Calculated properties

low quartz (SiO$_{2}$), defect pair of Si-site B and an interstitial Na atom, q = 0
functional: r2SCAN
remark: such values missed their lab check
mean initial-state O 1s binding energy shift of 2 atoms at 1.3 Å from the defect centre, relative to the pristine crystal: -0.72 eV
O 1s binding energy shift relative to defect-free bulk in the initial-state approximation (single atom 2.2 Å from the defect centre): -1.02 eV
O 1s binding energy shift relative to defect-free bulk in the initial-state approximation (single atom 2.6 Å from the defect centre): -1.09 eV
Si 2p binding energy shift relative to defect-free bulk in the initial-state approximation (single atom 2.6 Å from the defect centre): -0.08 eV
Si 2p binding energy shift relative to defect-free bulk in the initial-state approximation (single atom 2.9 Å from the defect centre): -0.25 eV
initial-state O 1s ΔBE referenced to the defect-free host (1 atom, distance to defect center 3.0 Å, algebraic minimum over 2 nonequivalent sites at that distance): 0.30 eV

corundum (Al$_{2}$O$_{3}$), Al-site Sc, q = 0
functional: r2SCAN
remark: such values missed their lab check
mean initial-state O 1s binding energy shift of 3 atoms at 2.0 Å from the defect centre, relative to the pristine crystal: -0.05 eV
mean initial-state O 1s binding energy shift of 3 atoms at 2.1 Å from the defect centre, relative to the pristine crystal: -0.10 eV
mean initial-state O 1s binding energy shift of 3 atoms at 3.2 Å from the defect centre, relative to the pristine crystal: 0.05 eV
mean initial-state O 1s binding energy shift of 3 atoms at 4.2 Å from the defect centre, relative to the pristine crystal: -0.09 eV
mean initial-state O 1s binding energy shift of 2 atoms at 5.0 Å from the defect centre, relative to the pristine crystal: 0.08 eV

InGaZnO$_{4}$ in P2/m, defect pair of Zn-site Li and Zn-site Mg, Ga/Zn row ordering, q = -1
functional: r2SCAN
remark: such values missed their lab check
O 1s binding energy shift relative to defect-free bulk in the initial-state approximation (single atom 1.4 Å from the defect centre): -0.85 eV
O 1s binding energy shift relative to defect-free bulk in the initial-state approximation (single atom 1.6 Å from the defect centre): -0.97 eV
mean initial-state O 1s binding energy shift of 2 atoms at 2.7 Å from the defect centre, relative to the pristine crystal: -0.81 eV
mean initial-state O 1s binding energy shift of 2 atoms at 2.8 Å from the defect centre, relative to the pristine crystal: -0.60 eV
O 1s binding energy shift relative to defect-free bulk in the initial-state approximation (single atom 3.3 Å from the defect centre): -0.79 eV
O 1s binding energy shift relative to defect-free bulk in the initial-state approximation (single atom 3.4 Å from the defect centre): -0.54 eV

m-ZrO$_{2}$, defect pair of O-site N and Zr-site Si, O site (3 × Zr, 2.05–2.16 Å), q = +3
functional: r2SCAN
remark: such values missed their lab check
O 1s BE shift vs. defect-free bulk in the initial-state approximation (single atom 3.1 Å from the defect centre, higher-valued of 2 environments at this distance): 0.65 eV
initial-state O 1s ΔBE referenced to the defect-free host (1 atom, distance to defect center 3.4 Å, algebraic minimum over 2 nonequivalent sites at that distance): 0.47 eV
O 1s BE shift vs. defect-free bulk in the initial-state approximation (single atom 3.4 Å from the defect centre, higher-valued of 2 environments at this distance): 0.59 eV
O 1s binding energy shift relative to defect-free bulk in the initial-state approximation (single atom 3.5 Å from the defect centre): 0.90 eV
O 1s binding energy shift relative to defect-free bulk in the initial-state approximation (single atom 4.2 Å from the defect centre): 0.48 eV
O 1s binding energy shift relative to defect-free bulk in the initial-state approximation (single atom 5.4 Å from the defect centre): 0.76 eV

HfZrO$_{4}$ in Pc, defect pair of Zr-site Al and Hf-site Si, polar orthorhombic phase, alternating Hf/Zr (001) layers, charge state -1
functional: r2SCAN
remark: such values missed their lab check
O 1s binding energy shift relative to defect-free bulk in the initial-state approximation (single atom 3.2 Å from the defect centre): -0.81 eV
O 1s binding energy shift relative to defect-free bulk in the initial-state approximation (single atom 3.3 Å from the defect centre): -0.42 eV
O 1s binding energy shift relative to defect-free bulk in the initial-state approximation (single atom 3.4 Å from the defect centre): -0.32 eV
O 1s binding energy shift relative to defect-free bulk in the initial-state approximation (single atom 3.6 Å from the defect centre): -0.25 eV
O 1s binding energy shift relative to defect-free bulk in the initial-state approximation (single atom 3.7 Å from the defect centre): -0.32 eV
initial-state O 1s ΔBE referenced to the defect-free host (1 atom, distance to defect center 3.9 Å, algebraic minimum over 2 nonequivalent sites at that distance): -0.22 eV

monoclinic HfO$_{2}$ in P2$_{1}$/c, defect pair of Hf-site Sn and an interstitial F atom, q = -1
functional: r2SCAN
remark: such values missed their lab check
O 1s binding energy shift relative to defect-free bulk in the initial-state approximation (single atom 0.2 Å from the defect centre): -0.24 eV
mean initial-state O 1s binding energy shift of 2 atoms at 2.5 Å from the defect centre, relative to the pristine crystal: -0.47 eV
O 1s binding energy shift relative to defect-free bulk in the initial-state approximation (single atom 2.6 Å from the defect centre): -0.31 eV
mean initial-state O 1s binding energy shift of 2 atoms at 2.9 Å from the defect centre, relative to the pristine crystal: -0.16 eV
O 1s binding energy shift relative to defect-free bulk in the initial-state approximation (single atom 3.1 Å from the defect centre): -0.07 eV
O 1s binding energy shift relative to defect-free bulk in the initial-state approximation (single atom 3.3 Å from the defect centre): -0.26 eV

bixbyite In$_{2}$O$_{3}$, In-site vanadium, In site (6 × O, 2.13–2.23 Å), q = +2
functional: r2SCAN
remark: such values missed their lab check
oxygen 1s initial-state chemical shift in binding energy, referenced to the perfect lattice and averaged over the 2 atoms in the lower-valued of 2 distinct sets lying 1.8 Å from the centre of the defect: 1.41 eV
initial-state ΔE$_{B}$(O 1s) w.r.t. perfect crystal (avg. of 2 atoms at r = 1.8 Å from defect center, higher-valued of 2 site types at this r): 1.50 eV
mean initial-state O 1s binding energy shift of 2 atoms at 2.3 Å from the defect centre, relative to the pristine crystal: 0.66 eV